Gd₀.₆₆₇Y₂.₃₃₃GaO₆ (#36), substitutionally disordered alloy / r2SCAN / heat of mixing 1.1 meV per atom / interaction parameter Ω 0.021 eV per shared site / net magnetic spin moment μ_spin 0.00 μ_B/atom / D_calc 5.93 g/cm3 / deviation from Vegard's law, (V − V_Vegard)/V_Vegard 0.0 %
Ca2AuZn4Si3 (P-4m2), neutral Au vacancy, Au-rich / r2SCAN / ΔE_f 1.18 eV
CrMn2GeC (I4/mcm), (110) surface, ending in Mn2Ge2 over Mn / r2SCAN / E_vac − E_F 4.20 eV
wurtzite gallium nitride, N-site F adjacent to N-site S (F_N–S_N) / HSE06 / (3+/1+) charge transition level above the VBM 1.83 eV / (3+/1+) charge transition level below the CBM 1.37 eV
Li2ScIO6 (R3), Cr on Sc's site / HSE06 (remark: further charges may be stable) / (3+/1+) charge transition level above the VBM 0.62 eV / (3+/1+) charge transition level below the CBM 4.04 eV / (1+/0) charge transition level above the VBM 1.13 eV / (1+/0) charge transition level below the CBM 3.53 eV / (0/3−) charge transition level above the VBM 4.21 eV / (0/3−) charge transition level below the CBM 0.46 eV
orthorhombic cobalt antimony sulfide (#61), (010)-oriented surface, Sb termination above Co, from the bulk band edges / HSE06 / CBM depth below vacuum 4.22 eV
dolomite-type barium titanium borate, O-site F (F_O) / r²SCAN with HSE06 band edges (remark: further charges may be stable; The perfect crystal gains by a distortion that a defect or a carrier set off in another calculation, so it is probably unstable at 0 K, and these numbers are for the undistorted form) / number of unpaired electrons per defect of charge +1 0.00 / number of unpaired electrons per defect of charge 0 1
cubic Ba₂O₆SeSr (#225), antisite Sr on the Ba sublattice (Sr_Ba), in the growth that favours it most / r²SCAN with HSE06 band edges (remark: further charges may be stable) / formation energy in the 0 charge state with the Fermi level at the valence band maximum 0.36 eV
trigonal As₂Ge₂Te₅ (#164) / HSE06 / calculated electronic band gap of a single layer 0.61 eV
monoclinic gallium oxide, Ga-site In adjacent to a Ga-site vacancy (In_Ga–V_Ga) / r2SCAN (remark: In_Ga–v_Ga can rearrange into a lower defect; the host may rearrange around v_Ga(-2); v_Ga can rearrange into a lower defect) / binding energy (positive means attraction) for (In_Ga–V_Ga)²⁻ from In_Ga⁰ + V_Ga²⁻ 0.22 eV
Ba₅FO₁₂V₃ apatite, O-site vacancy (v_O), site 12i at 0.09 0.35 0.58 / r²SCAN with HSE06 band edges (remark: further charges may be stable) / number of unpaired electrons per defect of charge +2 0.00 / number of unpaired electrons per defect of charge +1 1 / number of unpaired electrons per defect of charge 0 0.00
orthorhombic Ca₂PtRhZn (#44), (110)-oriented surface, Zn termination above Ca and, on the other side, Ca termination above RhPt / r2SCAN / mean surface energy γ 1.13 J/m² / average isotropic surface stress (positive = tensile) 1.7 N/m
tetragonal N₅Ti₄ (#87), (110)-oriented surface, N termination above Ti / r2SCAN / E_vac − E_F 3.73 eV
hexagonal magnesium cyanamide (#194), Mg-site Sc (Sc_Mg) / r²SCAN with HSE06 band edges (remark: further charges may be stable) / emission FWHM at room temperature for hole capture in charge state -1 0.94 eV
FeAs2 (Pnnm) / r²SCAN with HSE06 band edges / p-type pinning level above the valence band edge -0.04 eV / depth of the n-type pinning level below E_C -0.63 eV
cubic Ga₂OSc₆ (#225), (110)-oriented surface, a half layer of Sc termination above Sc₂Ga₂O / r2SCAN / surface formation energy 1.29 J/m²
V3O7 (C2/c), (001) surface, ending in O over O and V2O2 / r²SCAN+U / surface formation energy 0.75 J/m²
orthorhombic aluminum tetraoxycarbide (#36), Al-site Mg (Mg_Al), site 4a at 0 0.06 0, in the growth that favours it most / r²SCAN with HSE06 band edges (remark: further charges may be stable) / formation energy in the +1 charge state with the Fermi level at the valence band maximum 3.02 eV / formation energy in the 0 charge state with the Fermi level at the valence band maximum 2.60 eV / formation energy in the -1 charge state with the Fermi level at the valence band maximum 5.21 eV
monoclinic silicon diselenide (#14), antisite Si on the Se sublattice (Si_Se), site 4e at 0.49 0.19 0.73 / HSE06 / (2+/1+) charge transition level above the VBM 0.21 eV / (2+/1+) charge transition level below the CBM 3.03 eV / (1+/0) charge transition level above the VBM 0.93 eV / (1+/0) charge transition level below the CBM 2.32 eV / (0/1−) charge transition level above the VBM 2.24 eV / (0/1−) charge transition level below the CBM 1.00 eV
tetragonal Bi₂Ca₄O (#139), O-site F (F_O) / HSE06 / (1+/0) charge transition level above the VBM 1.43 eV / (1+/0) charge transition level below the CBM 0.00 eV
ScZrN2 (P4/mmm), neutral N vacancy, site 1b at 0 0 0.5, N-rich / r2SCAN / ΔE_f 4.25 eV
Sr2Cu3 (P-3m1) / r²SCAN+rVV10 / distance between nearest copper atoms 2.45 Å / shortest Sr–Cu distance 2.93 Å
tetragonal F₆KRb₂Sc, (001)-oriented surface, F termination above 2 Rb, from the bulk band edges / r2SCAN / E_vac − E_VBM 7.40 eV
monoclinic CuSe₂Y (#10), antisite Y on the Cu sublattice (Y_Cu), in the growth that favours it most / r²SCAN with HSE06 band edges (remark: further charges may be stable) / formation energy with the Fermi level at midgap 2.93 eV